First-principles data

Crystal; Method; Remark; Formation energy when neutral (W-rich, with C from graphite) [eV]; Formation energy when neutral (S-rich, with C from graphite) [eV]
cross-layer V_S–C_S complex in freestanding single-layer 2H-WS₂; HSE06; "a lower bound, as the guest's own compounds aren't counted; not checked against measurements"; 3.00; 5.74